DFT results

Compound & Symmetry & Method & Remark & Alloy formation enthalpy from the Fd-3m parent compounds Cd$_{2}$PbO$_{4}$ and Mg$_{2}$PbO$_{4}$ [meV atom⁻¹] \\
\hline
Mg3CdPb2O8 & R-3m & r2SCAN meta-GGA & doubtful: it includes the strain energy of another functional's geometry & 29.80 \\